Computed values

Task: estimate the r2SCAN+rVV10 result for a C atom (bonded to 3 H and C) of intact adsorbed EtNH2 on clean (100) surface of silicon with p(2×2) ordering of buckled dimers (0.85 nm⁻² coverage).
Answer: bond length C-H 1.09 Å, bond length C-C 1.51 Å and height above the adsorbate-free surface's top heavy atom 2.9 Å

Q: What does r2SCAN+rVV10 give for a C atom (in C2H6Al; bonded to 3 H and Al; C-Al 1.95 Å) of the adsorbed product of the step O-H* + AlMe3 → O-AlMe2* + CH4 on TiN(111), with a full layer of O in the places of the next N, and H on one O in three (coverage 1.08 per nm²) (remark: an idealized termination; the product may have lower forms)?
A: The bond length C-H is 1.09 Å and the height above the adsorbate-free surface's top heavy atom is 2.5 Å.

Q: What does r2SCAN+rVV10 give for a C atom (in a molecule with no bond to the surface; bonded to 2 H and 2 C) of intact adsorbed (2,4-dimethylpentadienyl)(ethylcyclopentadienyl)ruthenium on amorphous Al2O3 with 7.2 OH per nm² (coverage 0.90 per nm²) (remark: one small patch, and a learned potential made the glass; the surface is metastable, as it has a lower form)?
A: The bond length C-H is 1.09 Å, the shortest bond length C-C is 1.49 Å, the longest bond length C-C is 1.53 Å and the height above the adsorbate-free surface's top heavy atom is 1.1 Å.

Q: What does r2SCAN+rVV10 give for a C atom (in C3H9Si; bonded to 3 H and Si; C-Si 1.88 Å) of reacted SiMe3Cl (split into C3H9Si (on O) and Cl (on Ti)) on clean rutile TiO2(110) surface (0.87 nm⁻² coverage) (remark: other products may be lower)?
A: The bond length C-H is 1.09 Å and the height above the adsorbate-free surface's top heavy atom is 1.8 Å.

Q: What does r2SCAN+rVV10 give for a C atom (in C2H6ClSi; bonded to 3 H and Si; one of 2 alike) of reacted SiMe2Cl2 (split into C2H6ClSi (on Hf and O) and Cl (on Hf)) on bare monoclinic HfO2(-111) (coverage 0.76 per nm²) (remark: other products may be lower)?
A: The bond length C-H is 1.09 Å, the bond length C-Si is 1.84 Å and the height above the adsorbate-free surface's top heavy atom is 2.8 Å.

Task: estimate the r2SCAN+rVV10 result for a C atom (bonded to H, 2 C and Ru; one of 4 alike) of intact adsorbed RuCp2 on adsorbate-free W (110) facet (0.88 nm⁻² coverage) (remark: partly dissociated, with a bond stretched by over 18%).
Answer: bond length C-H 1.08 Å, shortest bond length C-C 1.41 Å, longest bond length C-C 1.43 Å, bond length C-Ru 2.34 Å and height above the adsorbate-free surface's top heavy atom 3.5 Å

Task: estimate the r2SCAN+rVV10 result for a C atom (in C5H16NSi, which has no bond to the surface; bonded to 3 H and Si; C-Si 1.85 Å; one of 2 alike) of reacted SiMe3(NMe2) (turned into C5H16NSi (with H from the slab, with no bond to the surface)) on GaAs(100)-(2×2), ending in As dimers with one H each (0.78 nm⁻² coverage) (remark: other products may be lower).
Answer: bond length C-H 1.09 Å and height above the adsorbate-free surface's top heavy atom 2.1 Å

Task: estimate the r2SCAN+rVV10 result for a C atom (bonded to H and 2 C) of intact adsorbed acetylacetone (enol) on AlN(0001) with 3/4 ML of F (1 ML = one per top-layer Al atom) (1.00 nm⁻² coverage) (remark: the slab has an unscreened polarization field; a bond of the surface opens).
Answer: bond length C-H 1.08 Å, shortest bond length C-C 1.36 Å, longest bond length C-C 1.42 Å and height above the adsorbate-free surface's top heavy atom 1.8 Å

Task: estimate the r2SCAN+rVV10 result for a C atom (in a molecule with no bond to the surface; bonded to H and 2 C; one of 5 alike) of intact adsorbed PhSH on H_fcc/Ru(0001) at θ_H = 1 (0.99 nm⁻² coverage).
Answer: bond length C-H 1.08 Å, bond length C-C 1.39 Å and height above the adsorbate-free surface's top heavy atom 3.7 Å

Q: What does r2SCAN+rVV10 give for a C atom (bonded to 3 H and Pt; one of 3 alike) of intact adsorbed Pt(MeCp)Me3 on hydroxylated monoclinic ZrO2(-111), with 4.5 bridging OH per nm² (coverage 0.75 per nm²)?
A: The bond length C-H is 1.09 Å, the bond length C-Pt is 2.06 Å and the height above the adsorbate-free surface's top heavy atom is 4.2 Å.

Q: What does r2SCAN+rVV10 give for a C atom (in CH4InO; bonded to 3 H and In) of the adsorbed product of the step O-InMe2* + H2O → O-InMe(OH)* + CH4 (earlier: InMe3 binds at O-H and loses Me as CH4) on hydroxylated rutile SnO2(110), 4.7 OH_t and 4.7 OH_b per nm² (0.78 nm⁻² coverage) (remark: the product may have lower forms)?
A: The bond length C-H is 1.09 Å, the bond length C-In is 2.13 Å and the height above the adsorbate-free surface's top heavy atom is 2.6 Å.

Q: What does r2SCAN+rVV10 give for a C atom (in C3H7O; bonded to H, O and 2 C) of reacted iPrOH (split into C3H7O (on Si) and H (on N)) on bare (0001)-oriented β-Si3N4 surface (0.67 nm⁻² coverage) (remark: the surface is metastable, as it has a lower form; other products may be lower)?
A: The bond length C-H is 1.09 Å, the bond length C-O is 1.44 Å, the shortest bond length C-C is 1.51 Å, the longest bond length C-C is 1.52 Å and the height above the adsorbate-free surface's top heavy atom is 2.3 Å.

Task: estimate the r2SCAN+rVV10 result for a C atom (in C7H9Mn; bonded to H, 2 C and Mn; one of 4 alike) of the adsorbed product of the step O-H* + Mn(EtCp)2 → O-Mn(EtCp)* + EtCpH on silanol-terminated SiO2 (α-cristobalite, (101) face) with 4.9 single ≡Si–OH sites per nm² (0.61 nm⁻² coverage) (remark: the product may have lower forms).
Answer: bond length C-H 1.08 Å, bond length C-C 1.42 Å, bond length C-Mn 2.33 Å and height above the adsorbate-free surface's top heavy atom 2.3 Å

Task: estimate the r2SCAN+rVV10 result for a C atom (bonded to H and 2 C, and to Ir of the surface; C-C 1.48 to 1.51 Å, C-surface Ir 2.10 Å; one of 3 alike) of intact adsorbed RuCp2 on adsorbate-free Ir (111) facet (0.98 nm⁻² coverage) (remark: partly dissociated, with a bond stretched by over 18%; at best metastable, as a reacted form is lower).
Answer: bond length C-H 1.09 Å and height above the adsorbate-free surface's top heavy atom 2.1 Å

Q: What does r2SCAN+rVV10 give for a C atom (bonded to H and 2 C, and to Cu of the surface; one of 2 alike) of intact adsorbed ScCp3 on adsorbate-free Cu (111) facet (1.14 nm⁻² coverage) (remark: partly dissociated, with a bond stretched by over 18%)?
A: The bond length C-H is 1.08 Å, the shortest bond length C-C is 1.41 Å, the longest bond length C-C is 1.43 Å, the bond length C-Cu (to the surface) is 2.25 Å and the height above the adsorbate-free surface's top heavy atom is 2.3 Å.

Q: What does r2SCAN+rVV10 give for a surface C atom (bonded to H and 3 Si; level with the adsorbate-free surface's top heavy atom) beside reacted acetylacetone (enol) (split into C5H7O2 (on C and Si) and H (on C)) on bare 4H-SiC(11-20) (0.93 nm⁻² coverage) (remark: other products may be lower)?
A: The bond length C-H is 1.09 Å, the shortest bond length C-Si is 1.81 Å and the longest bond length C-Si is 1.99 Å.

Task: estimate the r2SCAN+rVV10 result for a C atom (bonded to 2 H and 2 C) of intact adsorbed EtCOOH on clean, distorted cubic TaN(100) surface (0.65 nm⁻² coverage) (remark: the thin slab distorts; the surface is metastable, as it has a lower form; at best metastable, as a reacted form is lower).
Answer: bond length C-H 1.09 Å, shortest bond length C-C 1.51 Å, longest bond length C-C 1.52 Å and height above the adsorbate-free surface's top heavy atom 2.8 Å

Task: estimate the r2SCAN+rVV10 result for a C atom (in C5H16NSi, which has no bond to the surface; bonded to 3 H and N; one of 2 alike) of reacted SiMe3(NMe2) (turned into C5H16NSi (with H from the slab, with no bond to the surface)) on GaN(0001) surface with 3/4 of the topmost Ga atoms terminated by OH and the remaining 1/4 by H2O (0.95 nm⁻² coverage) (remark: the slab has an unscreened polarization field; the surface is metastable, as it has a lower form; other products may be lower).
Answer: bond length C-H 1.09 Å, bond length C-N 1.49 Å and height above the adsorbate-free surface's top heavy atom 2.6 Å

Q: What does r2SCAN+rVV10 give for a C atom (in C3H8AlO2; bonded to H, O and 2 C) of the adsorbed product of the step O-AlMe(OiPr)* + H2O → O-Al(OH)(OiPr)* + CH4 (earlier: AlMe2(OiPr) monomer binds at O-H and loses Me as CH4) on hydroxylated (0001) slab of hexagonal La2O3 (OH coverage: 10.0 nm⁻²) (0.83 nm⁻² coverage) (remark: one of several forms of this termination; the surface is metastable, as it has a lower form; the product may have lower forms)?
A: The bond length C-H is 1.10 Å, the bond length C-O is 1.43 Å, the bond length C-C is 1.52 Å and the height above the adsorbate-free surface's top heavy atom is 2.4 Å.

Task: estimate the r2SCAN+rVV10 result for a C atom (bonded to 3 H and C) of intact adsorbed EtSH on bare bixbyite In2O3(111) (coverage 0.56 per nm²) (remark: at best metastable, as a reacted form is lower).
Answer: bond length C-H 1.09 Å, bond length C-C 1.52 Å and height above the adsorbate-free surface's top heavy atom 2.7 Å

Q: What does r2SCAN+rVV10 give for a C atom (in C6H16N2Zr; bonded to 2 H, N and C; one of 2 alike) of the adsorbed product of the step O-H* + O-Zr(NEtMe)3* → (O)2Zr(NEtMe)2* + HNEtMe (earlier: Zr(NEtMe)4 binds at O-H and loses NEtMe as HNEtMe) on a-InGaZnO4 (6.9 OH/nm²) (0.86 nm⁻² coverage) (remark: one small patch, and a learned potential made the glass; the surface is metastable, as it has a lower form; the product may have lower forms)?
A: The bond length C-H is 1.10 Å, the bond length C-N is 1.45 Å, the bond length C-C is 1.53 Å and the height above the adsorbate-free surface's top heavy atom is 2.1 Å.

Q: What does r2SCAN+rVV10 give for a C atom (bonded to H, 2 C and Mg; one of 5 alike) of adsorbed MgCp2 (with a ligand detached from its metal) on bare NiSi(010), in the setting Pnma, whose b is the shortest axis (coverage 0.89 per nm²) (remark: the thin slab distorts; the surface is metastable, as it has a lower form; partly dissociated, with a bond stretched by over 18%; at best metastable, as a reacted form is lower)?
A: The bond length C-H is 1.08 Å, the bond length C-C is 1.42 Å, the bond length C-Mg is 2.36 Å and the height above the adsorbate-free surface's top heavy atom is 4.6 Å.

Q: What does r2SCAN+rVV10 give for a C atom (in CH3N; bonded to 3 H and N) of the adsorbed product of the step NMe2* → NMe* + CH3* (earlier: NMe2 is adsorbed alone) on adsorbate-free Co (0001) facet (1.19 nm⁻² coverage) (remark: the product may have lower forms)?
A: The bond length C-H is 1.09 Å, the bond length C-N is 1.45 Å and the height above the adsorbate-free surface's top heavy atom is 2.8 Å.

Task: estimate the r2SCAN+rVV10 result for a C atom (bonded to 2 H, C and S) of intact adsorbed EtSH on clean Si0.5Ge0.5(100)-p(2×2) with buckled dimers (0.82 nm⁻² coverage) (remark: one random arrangement of the alloy).
Answer: bond length C-H 1.09 Å, bond length C-C 1.51 Å, bond length C-S 1.83 Å and height above the adsorbate-free surface's top heavy atom 1.5 Å

Q: What does r2SCAN+rVV10 give for a C atom (in C9H15Pt; bonded to H, 2 C and Pt, and to Pt of the surface) of the adsorbed product of the step Pt(MeCp)Me3 → C9H15Pt* + H* (Pt(MeCp)Me3 dissociates at a C-H bond of the ring's methyl) on Pt(111), with a quarter layer of O in fcc hollows (2×2) (coverage 0.94 per nm²) (remark: the program warned about the relaxation's electronic state; the product may have lower forms)?
A: The bond length C-H is 1.09 Å, the shortest bond length C-C is 1.47 Å, the longest bond length C-C is 1.48 Å, the bond length C-Pt is 2.48 Å, the bond length C-Pt (to the surface) is 2.20 Å and the height above the adsorbate-free surface's top heavy atom is 1.2 Å.